At the rev-vdW-DF2 level, c-C(CHCH)CH(O)CHCHCHCH/Ru(10-15) shows a minimum adsorbate–surface C–Ru distance of 2.09 Å, a minimum adsorbate–surface H–Ru distance of 1.97 Å, a minimum adsorbate–surface O–Ru distance of 1.97 Å, a d_C–H of the adsorbed species of 1.24 Å, a maximum C–C bond distance in the adsorbate of 1.54 Å and a d_C–O of the adsorbed species of 1.42 Å.